Simulation summary

Calculations on the cleavage of the Zr–O bond by NH3 in water for the Zr(OH)3-OZr(OH)3 cluster model of ZrO2 (3 additional explicit water molecules, 1 M etchant, pathway in which the metal first binds the incoming group) with r2SCAN-D4/SMD//B3LYP-D4 (remark: this method missed its lab check; includes the metal's uptake of water; the metal may hold too few waters; forms with a further bridge, which can be much lower, were left out) yield a relative Gibbs energy of the pre-reactive complex (25 °C, separated reactants as zero) of -56.5 kJ mol⁻¹, a ΔG of TS1 for Zr-N bond formation at 25 °C with respect to the separate reactants of -38.4 kJ mol⁻¹, a relative free energy of the pre-cleavage intermediate carrying a new non-aqua ligand on the metal (25 °C, sum of isolated reactants set to zero) of -85.7 kJ mol⁻¹, a free energy of the second transition state (Zr–O bond breaking) relative to the isolated reactants at 25 °C of -26.2 kJ mol⁻¹ and a Gibbs energy ΔG of the post-reactive complex relative to the reactants at infinite separation (25 °C) of -41.4 kJ mol⁻¹.

Calculations on substitutional nickel on the indium site in bixbyite indium sesquioxide (space group Ia-3, #206) (global-minimum configuration found for each charge state) with HSE (remark: the supercell may bias an open shell's anisotropy; not checked against measurements) yield an ε(+1/0) − E_VBM at ΔV/V = -1.5% (hydrostatic) of 1.118 eV, an ε(+1/0) − E_VBM at ΔV/V = +1.5% (hydrostatic) of 1.027 eV, an ε(+1/0) − E_VBM at -2% (001) biaxial strain, lowest-energy orientation of 1.064 eV, an ε(+1/0) − E_VBM at +2% (001) biaxial strain, lowest-energy orientation of 0.908 eV, a defect level E(+1/0) − Ev in the most stable orientation, uniaxially stressed along [110] to -1% strain of 1.053 eV and a defect level E(+1/0) − Ev in the most stable orientation, uniaxially stressed along [110] to +1% strain of 1.045 eV.

Calculations on Se_S point defect in suspended monolayer 1T-HfS2 with r2SCAN+rVV10+SOC (remark: such values missed their lab check) yield an E(+2/0) - E_VBM of -0.61 eV, an E_CBM - E(+2/0) of 2.18 eV and a charge-state transition energy E(+2/0) on the absolute vacuum scale of -7.25 eV.

With ωB97M-V/SMD//B3LYP-D4, we obtain for the cleavage of the In–N bond by HF in water for the In(OH)F(H2O)-NHIn(OH)2(H2O) cluster model of InN (3 additional explicit water molecules, 1 M etchant, pathway in which the metal first binds the incoming group) (remark: this method missed its lab check; the metal has fewer neighbors than in many solids, so may react far more easily than its film; the metal may hold too few waters; ωB97M-V's barriers on metals are below measured ones; forms with a further bridge, which can be much lower, were left out) a gas-phase ΔEel part of the activation Gibbs energy at 25 °C of 71.9 kJ mol⁻¹, a continuum solvation correction ΔΔG_solv to the free-energy barrier at 25 °C of -6.5 kJ mol⁻¹, a ΔZPE term of the free-energy barrier ΔG‡ at 25 °C of -6.7 kJ mol⁻¹, a finite-temperature enthalpy correction to the Gibbs free energy barrier (without ZPVE) at 25 °C of -1.5 kJ mol⁻¹ and an entropic contribution (−TΔS‡) to the Gibbs free energy of activation at 25 °C of 2.5 kJ mol⁻¹.